ordered In$_{0.8}$Ga$_{0.2}$N [No. 4] by r2SCAN, without spin-orbit coupling, over all directions -> m$_{e}$* 0.05 m_e